First-principles data

| Compound | Space group | Functional | Shear modulus [GPa] | Elastic modulus (E) [GPa] |
|---|---|---|---|---|
| Zn3 Zr5 | Im-3m, #229 | r²SCAN | 27.7 | 76.1 |
| RbSbO2 | C2/c | r2SCAN+rVV10 | 16.9 | 42.9 |
| Al1 Ir1 Si6 | R-3, #148 | r²SCAN | 47 | 124 |
| Ga2 In1 P3 | Cmc21, #36 | r2SCAN+rVV10 | 47 | 120 |
| Ag1 Bi3 O6 | P21/c, #14 | r²SCAN | 20 | 52 |
| MAX-phase Mo2GaC | - | PBEsol | 106 | 272 |
| LuCu6In4GaO12 | P-31m | r²SCAN | 41 | 113 |
| Cs2 Cu2 Mo3 O12 | P212121, #19 | r2SCAN+U | 20 | 49 |